Formula  Space group  Theory  Polycrystalline longitudinal sound velocity [km s⁻¹]  Transverse elastic wave velocity in the polycrystal [km s⁻¹]  Debye temperature (elastic) [K]
ordered Hf<sub>0.5</sub>Ti<sub>0.5</sub>Ir  Imma  DFT-PBEsol  4.405  2.019  269.7